Calculations on the Ir(cod)Cp/purge/H₂O₂/purge cycle for thermal ALD of Ir on Ir(111) (doses: 10 Pa for 2 s then 100 Pa for 10 s, with 5 s purges, cod: 1,5-cyclooctadiene) with a mean-field microkinetic model on rev-vdW-DF2 (worse than guessing on published processes) (remark: this model missed its lab check; the model has no sink for the precursor's carbon, so any that stays limits growth; no growth of Ir, with solid C favoured; that may be false, as this functional puts deposition too far uphill) yield a net Ir growth per cycle (100 °C) of 0.00 atoms/nm² and a net Ir growth per cycle (300 °C) of -0.032 atoms/nm².